First-principles data

With rev-vdW-DF2, we obtain for an ordered monolayer of C6H6O (R-OH → RO* + H*, R = phenyl, H* on a surface anion) on bare m-WO3(001) surface (1.84 molecules per nm², 1 per cell) (remark: not checked against measurements; protons moved, so the layer isn't quite the equation's product) a monolayer formation energy per molecule from the uncoated substrate and the vapor (negative values favorable) of -1.18 eV and a monolayer formation energy per unit area from the uncoated surface and the gas (negative if favourable) of -2.2 eV/nm². Calculations on one impact of a neutral 15 eV Ar atom on reconstructed F-terminated a-Al2O3 surface (incident along the normal, on a line that passes 1.32 Å from F 0.7 Å above the top and 1.45 Å from Al 0.5 Å below the top, slab at 0 K, depths below the host's highest atom, negative above it) with r2SCAN molecular dynamics (remark: one trajectory, not a mean; a learned potential made the glass) yield a projectile kinetic energy Ek at time 47 fs of 5.04 eV, a projectile kinetic energy Ek at time 59.9 fs of 2.79 eV, a projectile kinetic energy Ek at time 100.2 fs of 2.15 eV, a projectile kinetic energy Ek at time 136.2 fs of 2.48 eV, a projectile kinetic energy Ek at time 154.2 fs of 2.59 eV and a projectile kinetic energy Ek at time 190.2 fs of 2.61 eV.